Calculations on the reaction BCl2* + H* → BCl* + HCl(g) (elimination from an adsorbed fragment; the group's Cl leaves with the other site's H, and its B atom bonds to that site) at the two atoms of one dimer (Ge-BCl2 and Ge-H) on otherwise H-terminated Ge(001)-(2×1) (slab model with a 2.56 nm² lateral cell) with r²SCAN+rVV10 (remark: other bonds change too) yield a B-Ge internuclear distance across the new bond in the optimized product structure of 2.01 Å.